Simulation summary

| formula | method | smallest distance between two Ir atoms [Å] |
|---|---|---|
| Σ49 (9-14)[11-2] symmetric tilt grain boundary in fcc Ir | r2SCAN | 2.36 |